Computed values

Crystal; Space group; Functional; Result
La3Sb2Se; Immm; r2SCAN+rVV10; "L* (CIELAB colour) 64; a* value 0.00; CIELAB b* (+ yellow, − blue) -2; C* (CIELAB color) 2"
Y2RhAu; Amm2; r²SCAN; "stiffness coefficient c44 26.6 GPa; stiffness coefficient c55 42.5 GPa; stiffness coefficient c66 41.7 GPa"
SrAu2SnGe; P4/nmm, no. 129; r²SCAN; "free-carrier plasma energy without interband screening 5.38 eV; minimum unscreened ħω_p over polarizations 5.10 eV; lowest volume plasmon energy Ep 12.42 eV; −Re(ε)/Im(ε) at a wavelength of 633 nm 0.18; αs (opaque sample) 39 %; T_vis of a 10 nm film 34 %"
NaCd2PuO6; R3, no. 146; r²SCAN; "calculated min. direct gap 1.93 eV; calculated fundamental gap including spin–orbit effects 1.44 eV"
Ag2CuCl6; P21/c, no. 14; r²SCAN; mean Cu spin magnetic moment including the spin polarization it induces 1 μ_B
Nb2RhGa3; P63/mmc, no. 194; r²SCAN; "reflectivity at 450 nm 52 %; reflectivity at 550 nm 50 %; reflectivity at 633 nm 51 %; reflectivity at 650 nm 52 %"
WMoSn; I4/mmm; r²SCAN; "position of the reflectivity dip 420 nm; reflectivity at the dip 56 %"
Ga2TeS2; Cc, no. 9; r2SCAN+rVV10; "occupied Te 5p band centre relative to the VBM -2.38 eV; occupation n_3p per S atom 4.6; occupied S 3p band centre relative to the VBM -2.73 eV"
Zr2Pd3Ga4; Cmce, no. 64; r²SCAN; "Zr-4d N(EF) per eV per Zr atom 1.28; Pd-4d N(EF) per eV per Pd atom 0.30; Ga-4s N(EF) per eV per Ga atom 0.037; Ga-4p N(EF) per eV per Ga atom 0.35"
Rb4Ce3BiTe8; R-3m, no. 166; r2SCAN+rVV10; ΔEf -1.42 eV atom⁻¹
CaTiSi2O7; C2, no. 5; r²SCAN; "G 71.2 GPa; E-modulus 186 GPa; Poisson's ratio 0.31; ρ 3.38 g/cm3; incompressibility K 155 GPa; A^U 0.49"
cadmium disulfate (CdS2O7); P21/c, no. 14; r²SCAN; bulk modulus 20 GPa
MgPd12Bi3; P4/mmm; r²SCAN; "free-carrier plasma energy without interband screening 2.36 eV; minimum unscreened ħω_p over polarizations 1.71 eV; −Re(ε)/Im(ε) at a wavelength of 633 nm 0.08; αs (opaque sample) 37 %; T_vis of a 10 nm film 13 %; width of the hyperbolic frequency range 0.00 eV"
K6OI2Cl2; C2/m, no. 12; r2SCAN+rVV10; "NN K–O separation 2.60 Å; NN K–Cl separation 3.09 Å; NN K–I separation 3.46 Å"
Ag7Au2Al2; C2/m, no. 12; r²SCAN; "reflectivity at 450 nm 65 %; reflectivity at 550 nm 64 %; reflectivity at 633 nm 68 %; reflectivity at 650 nm 70 %"
Ag3TeS3; P21/m, no. 11; r²SCAN; mean imaginary part of the interband dielectric function from 800 to 2500 nm 6.4